Computed values

Formula; Space group; System; Method; Remark; Hole mass (harmonic mean over directions) [m_e]
C₂H₈N₂; P2₁/c, #14; external pressure of 4 GPa; HSE06+D3; doubtful; 1.004